First-principles data

We ran r2SCAN+rVV10 on the Mo/o-Hf0.5Zr0.5O2/Mo stack in short circuit ((001)-oriented Pca2_1 film, (110)-oriented metal) (10 cation planes thick, ordered alloy, bcc Mo strained to fit the film, abrupt single-domain model, polarization counted from cubic fluorite, at the interface that the polarization points toward) (remark: not checked against measurements; the film reconstructed here) and found that its interfacial Zr–Mo contact density (Zr in the film, Mo in the electrode) is 13.9 per nm², its shortest Zr(film)–Mo(electrode) distance is 2.80 Å and its avg. contact length, film Zr to electrode Mo is 3.18 Å.
We ran r2SCAN+rVV10 on (001)-oriented polar orthorhombic Hf0.5Zr0.5O2 (space group Pca2_1) between short-circuited nitrogen-terminated MoN(0001) electrodes (8 cation planes thick, ordered alloy, NiAs-type MoN strained to fit the film, abrupt single-domain model, polarization counted from cubic fluorite, at the interface that the polarization points toward) (remark: not checked against measurements; the electrode is strained by up to 8.1%; an electrode reconstructed) and found that its interfacial Zr–Mo contact density (Zr in the film, Mo in the electrode) is 7.6 per nm², its shortest Zr(film)–Mo(electrode) distance is 3.46 Å and its avg. contact length, film Zr to electrode Mo is 3.52 Å.
When a shorted capacitor of polar (Pca21) Hf0.5Zr0.5O2 (001) on W(110) and under Mo(110) (8 cation planes thick, ordered alloy, bcc W and bcc Mo strained to fit the film, abrupt single-domain model, polarization counted from cubic fluorite, polarized toward the top interface, at the interface that the polarization points toward) is calculated with r2SCAN+rVV10 (remark: not checked against measurements; the film reconstructed here), the interfacial Zr–Mo contact density (Zr in the film, Mo in the electrode) is 13.9 per nm², the shortest Zr(film)–Mo(electrode) distance is 2.79 Å and the avg. contact length, film Zr to electrode Mo is 3.18 Å.